Calculated properties

Formula  Space group  Theory  Result
IrTa₂O₇  C2/c  r²SCAN+rVV10  density ρ 9.69 g/cc; ΔE vs. competing phases 51 meV per atom; cohesive energy 6.86 eV per atom; density of states at the Fermi level 0.07 per eV per atom
CuHgO₂  P2₁/c  r²SCAN+U  density ρ 9.47 g/cc